{"formula": "(10-10) AlHf6N4 surface", "sg": "No. 194", "xc": "DFT-r2SCAN", "surface energy per unit area [J/m2]": 2.43}